Simulation summary

crystal & theory & remark & E_ad at the lower side of the step edge (isolated-atom reference, negative = stable) [eV] \\
\hline
one Cr adatom at the A step of Al(111), the step with a square microfacet & PBEsol & the same calculation in r2SCAN+rVV10 missed its lab check on metal adatoms & -3.295 \\
one Ti adatom at the A step of Zr(0001), the step with a square microfacet & PBEsol & the same calculation in r2SCAN+rVV10 missed its lab check on metal adatoms; functionals disagree on its spin & -5.238 \\